DFT results

- fluorine interstitial (F_i) in amorphous InGaZnO4, mean value over the sites: r2SCAN + transition-state theory (remark: a learned potential made the glass; not checked against measurements; a lower hop is often missed; one hop doesn't show how mobile it is) log10 of the lowest-barrier hop rate per second, charge -1, F moving to another site, at 100 °C -1.3, log10 of the lowest-barrier hop rate per second, charge -1, F moving to another site, at 250 °C 2.7, log10 of the lowest-barrier hop rate per second, charge -1, F moving to another site, at 400 °C 5.0